First-principles data

| Compound | Symmetry | Case | expt. | Method | Remark | Result |
|---|---|---|---|---|---|---|
| BaY₂O₂ | I4/mmm | - | - | SevenNet-0 (machine-learned potential) | doubtful: it relaxed to a cell whose proportions differ from the given one's by over 8% | lowest optical phonon at the zone centre (negative if imaginary) 24.80 cm⁻¹ |
| ZrMnGe2 | P4/nmm | (101) surface, 10.4 Å film | - | DFT-HSE06 | - | work function 4.69 eV |
| Ga₂AlSb₃ | P6₃mc | neutral aluminum vacancy (V_Al), 36-atom supercell, elemental reference states | - | DFT-PBEsol | doubtful | formation energy 1.99 eV |
| Rb3Na6Sb2AsO12 | I222 | - | - | DD-RSH-CAM | - | theoretical band gap 7.00 eV |
| CaZnAsCl | R-3m | nanosheet, 2 ML | - | DFT (LDA) | - | electron effective mass 0.10 m_e |
| AgIn₄ | I4/mmm | (110) surface plane, 4.6-Å-thick slab | - | DFT-PBEsol | - | work function 4.14 eV |
| TaCoTe2 | P21/c | Se substituting for Te (5-fold site), 1 in 16 | - | r²SCAN+D3(BJ) | - | substitution energy -0.47 eV |
| hexagonal InGaO3 | P63/mmc | Be substituting for In, 1 in 6 | undoped InGaO3 (β-Ga2O3 type, C2/m): band gap 3.3 eV (approximate) | DFT-r2SCAN | - | theoretical widest gap near the Fermi level 2.152 eV; theoretical gap between filled and empty levels 0.000 eV |
| LaYNiCu | Amm2 | - | - | DFT-HSE06 | doubtful: it includes the strain energy of another functional's geometry | formation energy -0.27 eV/atom |
| LaY₄Al₅ | P4/mmm | - | - | v2-sregTM | - | density of states within about 0.4 eV of the Fermi level 0.453 states/eV per atom |
| CdZn₂S₃ | R3m | (11-20) surface plane, 7.8-Å-thick slab | - | BLYP | - | electron affinity 3.22 eV |
| HfTiZr₈In₂ | C2/m | - | - | WC | - | density of states within about 0.4 eV of the Fermi level 1.252 states/eV per atom |
| Mg3ZnAl3Ge2 | P-62m | (10-10) surface, 5.8 Å film | - | r²SCAN-L | - | work function 4.18 eV |
| TiSTe | R-3m | nanosheet, 1 ML | - | rVV10 | - | density of states within about 0.2 eV of the Fermi level 0.601 states/eV per atom |
| Ta5WPt2 | P-4m2 | - | - | DFT-HSE06 | - | density of states within about 0.4 eV of the Fermi level 0.644 states/eV per atom |
| CaMg₄Rh | Pmma | neutral magnesium antisite on the rhodium site (Mg_Rh), 24-atom supercell, elemental reference states | - | optB86b-vdW | doubtful: it includes the strain energy of another functional's geometry | formation energy 1.99 eV |
| Ba2Ag4InSn3 | C222 | Ge substituting for Sn (5-fold site), 1 in 9 | - | DFT-r2SCAN | - | lattice constant a 6.795 Å; lattice constant b 6.795 Å; lattice constant c 11.46 Å; mean distance from the doped site to its 5 nearest neighbours 2.656 Å; change in volume per atom -1.304 % |
| Nb2V2S5Te3 | Pm | - | - | r²SCAN+D3(BJ) | - | formation energy -0.90 eV/atom |
| RaSrBr₄ | R-3m | yttrium substituting for strontium (Y_Sr), 1/4 substitution | - | PBE0 | - | theoretical widest gap near the Fermi level 4.139 eV; net spin moment of the cell 1 μB; largest spin moment on one atom 0.650 μB |
| Na₅InO₄ | Pmmn | (010) surface plane, 3.8-Å-thick slab | - | HISS | - | ionization potential 4.72 eV |
| Bi2TeO5 | Aem2 | - | - | SevenNet-0 (machine-learned potential) | doubtful: it includes the strain energy of another functional's geometry | formation energy -1.24 eV/atom |
| CaMg5La2 | I4/mmm | - | - | DFT-PBEsol | - | formation energy -0.06 eV/atom |
| BaAl₄O₇ | C2/c | neutral oxygen vacancy (V_O) (site 3 of 4), 48-atom supercell, elemental reference states | - | r²SCAN+D3(BJ) | - | formation energy 6.42 eV |
| In2GaN3 | P-3m1 | (10-10) surface, 5.5 Å film | - | PET-OMAD-S (machine-learned potential) | - | surface energy 1.84 J/m2 |